First-principles data

compound & case & functional & remark & result \\
\hline
bare Ru(0001) & tricarbonyl(2,3-dimethylbutadiene)ruthenium adsorbed on a full inhibitor layer of butanal (bound by butanal → C4H7O* + ½ H2; 3.8 per nm²), 1.57 nm² cell, gas at 10 Pa & transition-state theory on rev-vdW-DF2//r²SCAN+rVV10 & not checked against measurements; with estimated vibrations & log10 of the equilibrium fractional coverage by the intact molecule at 250 °C, ignoring reactions -10.6 \\
amorphous Al2O3 with 7.2 OH/nm² & Mo(CO)6 adsorbed on a full inhibitor layer of 1-octanethiol (bound by OctSH + OH* → C8H17S* + H2O; 4.5 per nm²), surface cell area 1.11 nm², p = 10 Pa & transition-state theory on HSE06-D3(BJ)//r²SCAN+rVV10 & not checked against measurements; one patch of a glass that a learned potential made; the slab has a lower form; with estimated vibrations & log10 of the equilibrium fractional coverage by the intact molecule at 250 °C, ignoring reactions -9.1 \\
amorphous SiO2 with 4.1 OH/nm² & HfCl4 adsorbed on a full inhibitor layer of benzotriazole (bound by benzotriazole + OH* → C6H4N3* + H2O; 2.1 per nm²), surface cell area 1.45 nm², p = 10 Pa & transition-state theory on HSE06-D3(BJ)//r²SCAN+rVV10 & not checked against measurements; one patch of a glass that a learned potential made; the slab has a lower form; with estimated vibrations & log10 of the equilibrium fractional coverage by the intact molecule at 250 °C, ignoring reactions -1.8 \\
Cu2O(100) with a bridging OH density of 5.6 nm⁻², as a model of the native oxide on Cu & tricarbonyl(trimethylenemethane)ruthenium adsorbed on a full inhibitor layer of 3-hexyne (bound by hexyne + H* → C6H11*; 2.8 per nm²), less one molecule per cell,, surface cell area 1.43 nm², p = 10 Pa & transition-state theory on HSE06-D3(BJ)//r²SCAN+rVV10 & not checked against measurements; with estimated vibrations & log10 of the equilibrium fractional coverage by the intact molecule at 250 °C, ignoring reactions -5.8 \\
a-Si3N4 with 4.3 NH2/nm² and 4.3 NH/nm² & Si2H6 adsorbed, surface cell area 1.16 nm², p = 10 Pa & transition-state theory on optB88-vdW//r²SCAN+rVV10 & not checked against measurements; one patch of a glass that a learned potential made; the slab has a lower form & log10 of the equilibrium fractional coverage by the intact molecule at 250 °C, ignoring reactions -6.8 \\
bare (110) face of molybdenum & Mo(CO)6 adsorbed on a full inhibitor layer of 1-hexyne (bound by BuCCH → C6H9* + ½ H2; 5.9 per nm²), less one molecule per cell,, surface cell area 1.54 nm², p = 10 Pa & transition-state theory on r²SCAN+rVV10 & not checked against measurements; with estimated vibrations & log10 of the equilibrium fractional coverage by the intact molecule at 250 °C, ignoring reactions -9.0 \\
bare (110) face of tungsten & HfCl4 adsorbed on a full inhibitor layer of (dimethylamino)dimethyl(octyl)silane (bound by SiMe2(nOct)(NMe2) → SiC11H26N* + CH3*; 1.3 per nm²), less one molecule per cell,, surface cell area 1.48 nm², p = 10 Pa & transition-state theory on rev-vdW-DF2//r²SCAN+rVV10 & not checked against measurements; with estimated vibrations & log10 of the equilibrium fractional coverage by the intact molecule at 250 °C, ignoring reactions 0.0 \\
pristine TiN(100) & bis(cyclopentadienyl)dihydridomolybdenum adsorbed on a full inhibitor layer of aniline (bound by aniline → C6H6N* + ½ H2; 4.5 per nm²), less one molecule per cell,, surface cell area 1.78 nm², p = 10 Pa & transition-state theory on optB88-vdW//r²SCAN+rVV10 & not checked against measurements; with estimated vibrations & log10 of the equilibrium fractional coverage by the intact molecule at 250 °C, ignoring reactions -7.1 \\
bare (111) face of copper & tetrakis(ethylmethylamido)hafnium adsorbed, surface cell area 1.48 nm², p = 10 Pa & transition-state theory on rev-vdW-DF2//r²SCAN+rVV10 & this method missed its lab check on desorption & log10 of the equilibrium fractional coverage by the intact molecule at 250 °C, ignoring reactions -5.7 \\
hydroxylated monoclinic ZrO2(-111), with 4.5 bridging OH per nm² & H2O adsorbed on a full inhibitor layer of butylphosphonic acid (bound by BuPO3H2 + OH* → PC4H10O3* + H2O; 4.5 per nm²), 1.33 nm² cell, gas at 10 Pa & transition-state theory on rev-vdW-DF2//r²SCAN+rVV10 & r2SCAN+rVV10 missed its lab check on layers' densities and losses; the reference surface relaxed to a lower form & log10 of the equilibrium fractional coverage by the intact molecule at 250 °C, ignoring reactions -7.8 \\
amorphous HfO2 with 6.7 OH/nm² & MoCl5 adsorbed on a full inhibitor layer of acetic acid (bound by AcOH + OH* → C2H3O2* + H2O; 6.7 per nm²), surface cell area 1.19 nm², p = 10 Pa & transition-state theory on rev-vdW-DF2//r²SCAN+rVV10 & not checked against measurements; one patch of a glass that a learned potential made; with estimated vibrations & log10 of the equilibrium fractional coverage by the intact molecule at 400 °C, ignoring reactions -6.6 \\